First-principles data

PBE predicts that the (11-20) surface of TiNiSi₄ (#166) (9.1 Å thin film) has a workfunction of 4.6 eV.